DFT results

- Rh(EtCp)(CO)2 adsorbed on Rh(111) precovered with 1.3 (EtCp) per nm², slab cell with a surface area of 1.57 nm²: RPBE//rev-vdW-DF2 (remark: the same calculation in rev-vdW-DF2 missed its lab check on clean surfaces) energy of adsorption (negative = exothermic) -0.98 eV
- (CH3)2NNH2 adsorbed on Mo(110) precovered with 2.3 acac per nm², 1.75 nm² cell, acac: acetylacetonate: optB88-vdW//rev-vdW-DF2 (remark: the same calculation in rev-vdW-DF2 missed its lab check on clean surfaces; the layer has a lower arrangement that the search missed) energy of adsorption (negative = exothermic) -1.19 eV
- SiH2(NHtBu)2 adsorbed on Si(100)-(2×1), with one NH2 and one H on each dimer, and every NH2 on the same side of the row, molecularly adsorbed at 0.42 per nm²: r2SCAN+rVV10 (remark: not checked against measurements) adsorption energy, defined as E(adsorbate/surface) − E(surface) − E(free adsorbate) -0.67 eV
- WF6* on m-ZrO2(001) fluorinated with 7.5 bridging F per nm², molecularly adsorbed at 0.93 per nm²: ωB97M-V//r2SCAN+rVV10 (remark: not checked against measurements) adsorption energy, defined as E(adsorbate/surface) − E(surface) − E(free adsorbate) -1.50 eV
- AsH3* on m-HfO2(001) fluorinated with 7.6 bridging F per nm², molecularly adsorbed at 0.95 per nm²: HSE06-D3//r2SCAN+rVV10 (remark: not checked against measurements; one of several forms of this termination; the surface is metastable, as it has a lower form) adsorption energy, defined as E(adsorbate/surface) − E(surface) − E(free adsorbate) -0.83 eV
- CH3CH(CH3)OH adsorbed on Ir(111) precovered with 1.9 (MeCp) per nm², 1.61 nm² cell: RPBE//rev-vdW-DF2 (remark: the same calculation in rev-vdW-DF2 missed its lab check on clean surfaces) energy of adsorption (negative = exothermic) 0.22 eV
- MoF6/Ni(111), clean surface, molecularly adsorbed at 1.20 per nm²: r2SCAN+rVV10 (remark: this method missed its lab check) adsorption energy, defined as E(adsorbate/surface) − E(surface) − E(free adsorbate) -1.94 eV
- atomic I adsorbed on Ni-terminated δ-Ni2Si(100) (axes b < a < c) precovered with 5.7 CO per nm², slab cell with a surface area of 1.05 nm²: RPBE//rev-vdW-DF2 (remark: the same calculation in rev-vdW-DF2 missed its lab check on clean surfaces; the layer rearranges into a higher form than its reference, and a lower one may exist) energy of adsorption (negative = exothermic) -1.83 eV, coverage-induced change in adsorption energy from the clean surface (positive if weaker) 0.71 eV
- HNMe2 adsorbed on GaN(10-10), with one NH2 on each top Ga and one H on each top N, molecularly adsorbed at 1.01 per nm²: HSE06-D3//r2SCAN+rVV10 (remark: not checked against measurements) adsorption energy, defined as E(adsorbate/surface) − E(surface) − E(free adsorbate) -0.59 eV
- NH3 on the DMBD-covered Ru(10-15) surface (1.2 DMBD nm⁻²), 1.69 nm² cell, dmbd: 2,3-dimethylbutadiene: rev-vdW-DF2 (remark: this method missed its lab check on clean surfaces) energy of adsorption (negative = exothermic) -1.21 eV
- CF2 on InP(100)(2×2) terminated by P dimers carrying one H per dimer, molecularly adsorbed at 0.72 per nm²: HSE06-D3//r2SCAN+rVV10 (remark: not checked against measurements; at best metastable, as a reacted form is lower in r2SCAN+rVV10; a bond of the surface opens) adsorption energy, defined as E(adsorbate/surface) − E(surface) − E(free adsorbate) -1.47 eV
- SiF4 adsorbed on Si-terminated NbSi2(10-12) precovered with 5.2 Cl per nm², 1.53 nm² cell: r2SCAN+rVV10//rev-vdW-DF2 (remark: the same calculation in rev-vdW-DF2 missed its lab check on clean surfaces) energy of adsorption (negative = exothermic) -0.31 eV, coverage-induced change in adsorption energy from the clean surface (positive if weaker) -0.04 eV
- CHF3 adsorbate on bixbyite Y2O3(111) bearing 3.1 bridging F per nm² from fluorination, molecularly adsorbed at 0.52 per nm²: RPBE-D3//r2SCAN+rVV10 (remark: not checked against measurements) adsorption energy, defined as E(adsorbate/surface) − E(surface) − E(free adsorbate) -0.41 eV
- SiH2I2 on Ni/Si-terminated NiSi(111) in the presence of preadsorbed iodine (5.2 × 10¹⁴ atoms/cm²), slab cell with a surface area of 1.16 nm²: optB88-vdW//rev-vdW-DF2 (remark: the same calculation in rev-vdW-DF2 missed its lab check on clean surfaces; it may split as it lands) energy of adsorption (negative = exothermic) -0.55 eV
- CoH(PF3)4 on Co/Si-terminated CoSi(100) with 20.5 preadsorbed Co atoms/nm², slab cell with a surface area of 1.56 nm²: rev-vdW-DF2 (remark: this method missed its lab check on clean surfaces; it may split as it lands) energy of adsorption (negative = exothermic) -0.80 eV
- SiCl4 adsorbed on the Si-terminated Mo3Si(110) surface pre-covered by 7.4 Br nm⁻², slab cell with a surface area of 1.35 nm²: RPBE//rev-vdW-DF2 (remark: the same calculation in rev-vdW-DF2 missed its lab check on clean surfaces) energy of adsorption (negative = exothermic) 0.19 eV, coverage-induced change in adsorption energy from the clean surface (positive if weaker) -0.11 eV
- SiH4 adsorbed on Ru/Si-terminated CsCl-type RuSi(110) precovered with 3.1 PF3 per nm², 0.97 nm² cell: rev-vdW-DF2 (remark: this method missed its lab check on clean surfaces) energy of adsorption (negative = exothermic) -1.26 eV
- Si-terminated TaSi2(10-12) with 5.9 Si per nm² preadsorbed plus adsorbed atomic Cl, slab cell with a surface area of 1.53 nm²: rev-vdW-DF2 (remark: this method missed its lab check on clean surfaces; the search may have missed a lower arrangement of the layer) energy of adsorption (negative = exothermic) -3.43 eV, coverage-induced change in adsorption energy from the clean surface (positive if weaker) 0.19 eV
- HBr adsorbed on amorphous Ta2O5 with 4.7 OH per nm², coverage 0.79 per nm², intact: HSE06-D3//r2SCAN+rVV10 (remark: not checked against measurements; one small patch, and a learned potential made the glass; the surface is metastable, as it has a lower form; at best metastable, as a reacted form is lower in r2SCAN+rVV10) adsorption energy, defined as E(adsorbate/surface) − E(surface) − E(free adsorbate) -0.54 eV
- (CH3)3CNH2 adsorbed on aluminum-terminated Al3Ta(110) after deposition of 17.2 at./nm² of aluminum, slab cell with a surface area of 1.4 nm²: r2SCAN+rVV10//rev-vdW-DF2 (remark: the same calculation in rev-vdW-DF2 missed its lab check on clean surfaces) energy of adsorption (negative = exothermic) -1.02 eV, coverage-induced change in adsorption energy from the clean surface (positive if weaker) 0.24 eV
- Al(C2H5)3 adsorbate on Al/Ni-terminated NiAl(110) with a preadsorbed iPr-amd density of 1.2 nm⁻², 1.64 nm² cell, iPr-amd: N,N'-diisopropylacetamidinate: rev-vdW-DF2 (remark: this method missed its lab check on clean surfaces; the layer rearranges into a higher form than its reference, and a lower one may exist) energy of adsorption (negative = exothermic) -0.71 eV
- CH4 adsorbed on Si-terminated IrSi(011) (axes b < a < c) precovered with 8.9 CH3 per nm², slab cell with a surface area of 1.57 nm²: rev-vdW-DF2 (remark: this method missed its lab check on clean surfaces; the layer rearranges into a lower form than its reference) energy of adsorption (negative = exothermic) -0.13 eV, coverage-induced change in adsorption energy from the clean surface (positive if weaker) 0.02 eV
- adsorbed AlBr3 on the Al-terminated ZrAl3(110) slab in the D0₂₃ structure: optB88-vdW//rev-vdW-DF2 (remark: the same calculation in rev-vdW-DF2 missed its lab check) energy of adsorption (negative = exothermic) -2.33 eV, E_f [reference phases: Al(s), HBr(g), H2(g)] -5.59 eV
- Si-terminated NiSi2(111) with 15.6 Si per nm² preadsorbed plus adsorbed atomic Cl, slab cell with a surface area of 1.15 nm²: rev-vdW-DF2 (remark: this method missed its lab check on clean surfaces) energy of adsorption (negative = exothermic) -3.43 eV, coverage-induced change in adsorption energy from the clean surface (positive if weaker) 0.14 eV